{"compound": "K2 Mn1 Sb2 Se6", "space_group": "C2/m, monoclinic", "method": "r²SCAN+rVV10", "states at the Fermi level per eV per atom of its element (Mn 3d)": 0.43, "states at the Fermi level per eV per atom of its element (Sb 5s)": 0.36, "states at the Fermi level per eV per atom of its element (Sb 5p)": 0.043, "states at the Fermi level per eV per atom of its element (Se 4p)": 0.60}